Computed values

Compound, Functional, Longest carbon-oxygen bond length in the adsorbate [Å]
Ru(0001) with adsorbed Ru(CH2CHCHCH2)(CO)2, rev-vdW-DF2, 1.19